We ran DFT (r2SCAN) on amorphous Si$_{0.86}$Y$_{0.14}$O$_{1.76}$N$_{0.11}$ (remark: a learned potential made the glass) and found that its static relative permittivity is 5.47. We ran r²SCAN with HSE06's shift on amorphous S$_{40}$Ge$_{25}$Sb$_{20}$Te$_{15}$ (remark: a learned potential made the glass) and found that its n at 1550 nm is 3.304. When amorphous B$_{49}$H$_{30}$N$_{21}$ (density 2.651 g/cm³) is calculated with r²SCAN with HSE06's shift (remark: a learned potential made the glass; this method failed a lab check: refractive index), the n at 633 nm is 2.736. We ran r²SCAN+rVV10 on amorphous Se$_{78}$As$_{17}$S$_5$ (remark: a learned potential made the glass) and found that its dens. is 4.191 g/cm^3, its Young's modulus is 13.7 GPa, its mean coordination number is 2.17, its avg. bond length is 2.378 Å and its formation energy is 0.0485 eV/atom. When amorphous ZrO$_2$–Al$_2$O$_3$ (70.1 mol% ZrO$_2$, 29.9 mol% Al$_2$O$_3$) is calculated with r²SCAN with HSE06's shift (remark: a learned potential made the glass), the computed Tauc optical gap is 5.34 eV and the n at 633 nm is 1.987. We ran r²SCAN+rVV10 on amorphous Al66Mg22Zr12 oxide (remark: a learned potential made the glass) and found that its dens. is 3.437 g/cm^3, its Young's modulus is 137 GPa, its mean cationic coordination number ⟨CN⟩ is 4.76, its avg. bond length is 1.898 Å and its formation energy is -3.23 eV/atom. When amorphous Ta$_2$O$_5$–La$_2$O$_3$–SiO$_2$ (31 mol% Ta$_2$O$_5$, 27.8 mol% La$_2$O$_3$, 41.3 mol% SiO$_2$) is calculated with r²SCAN with HSE06's shift (remark: a learned potential made the glass), the computed Tauc optical gap is 5.16 eV and the n at 633 nm is 1.920. We ran DFT (r2SCAN) on amorphous Fe63B19Ta18 (remark: a learned potential made the glass) and found that its dens. is 9.913 g/cm^3, its mean coordination number is 12.1, its avg. bond length is 2.555 Å and its formation energy is 0.0214 eV/atom. When amorphous Se$_{58}$Ge$_{31}$Ga$_{11}$ is calculated with r²SCAN+rVV10 (remark: a learned potential made the glass), the dens. is 4.629 g/cm^3, the Young's modulus is 27.2 GPa, the mean coordination number is 2.93, the avg. bond length is 2.451 Å and the formation energy is -0.286 eV/atom. We ran r²SCAN+rVV10 on amorphous HfO$_2$-TeO$_2$ (molar ratio 32:68) (remark: a learned potential made the glass) and found that its dens. is 6.280 g/cm^3, its Young's modulus is 58.1 GPa, its mean cationic coordination number ⟨CN⟩ is 4.74, its avg. bond length is 2.023 Å and its formation energy is -1.93 eV/atom. We ran r²SCAN+rVV10 on amorphous Ta60Pb33Si7 oxide (remark: a learned potential made the glass) and found that its dens. is 7.319 g/cm^3, its Young's modulus is 53.1 GPa, its mean cationic coordination number ⟨CN⟩ is 5.37, its avg. bond length is 2.120 Å and its formation energy is -2.66 eV/atom. When amorphous C56H26Si10N8 at 2.795 g/cm³ is calculated with DFT (r2SCAN) (remark: a learned potential made the glass), the static relative permittivity is 10.8.